| Compound | Symmetry | Functional | Wavelength of the reflectance dip [nm] | Reflectance at the dip minimum [%] |
|---|---|---|---|---|
| Y4CS3 | Cmmm | DFT-r2SCAN | 390 | 16 |
| calcium manganese copper arsenide (CaMnCuAs2) | I-4m2 | DFT-r2SCAN | 650 | 32 |
| intermetallic Ti4Ta2Nb2Mo | P-1 | DFT-r2SCAN | 530 | 49 |
| Heusler LuPd2In | - | DFT-r2SCAN | 430 | 23 |
| sodium silver chloride (NaAgCl5) | C2/c | r2SCAN+rVV10 | 460 | 7 |
| neodymium gold antimonide (NdAuSb) | P63/mmc | DFT-r2SCAN | 670 | 51 |
| europium vanadium oxide (Eu2VO4) | C2/m | r2SCAN+U | 690 | 7 |
| intermetallic Ta4Co3 | P6/mmm | DFT-r2SCAN | 570 | 58 |